Simulation summary

## Ru(0001) with one fcc-bound H atom per top-layer Ru atom, surface Ru atom (bonded to 3 H and 9 Ru, and to C of the adsorbate; 0.2 Å above the adsorbate-free surface's top heavy atom) beside intact adsorbed CH3, 0.99 nm⁻² coverage
RPBE ΔSCF on r2SCAN+rVV10 geometries results
remark: at best metastable, as a reacted form is lower
Ru 3d5/2 BE (vs. EF, one-point calibration to experiment): 279.91 eV
ruthenium 3d5/2 core-electron binding energy shift (ΔCEBE) from the same level in the substrate: -0.09 eV